{"compound": "a-InGaZnO4 (low density, 5.53 g/cc)", "system": "O atom (bonded to 4 In at 2.13 to 2.43 Å), undefected host, quenched structure no. 3", "method": "LAK on r²SCAN geometries", "remark": "such values missed their lab check; a learned potential made the glass", "¹⁷O quadrupolar coupling constant C_Q [MHz]": 3.17}